Within DFT-r2SCAN, LiRuAl2 (space group Fm-3m) is found to have a net magnetization of 0.00 Bohr magnetons per atom.
Mg₂RhTiTaO₈ (space group C2) was studied in DFT-HSE06, where its net magnetization equals 0.00 Bohr magnetons per atom.
LiSn₂Te₃ (space group P4/mmm) was studied in r²SCAN+rVV10, where its net magnetization equals 0.00 Bohr magnetons per atom.
CaBe₂N₂ (space group I4/mcm) was studied in DFT-r2SCAN, where its net magnetization equals 0.00 Bohr magnetons per atom.